Calculated properties

tetragonal ordered Si0.75Ge0.25 (P-4m2, #115)
functional: PBEsol
stiffness matrix element C44: 71.54 GPa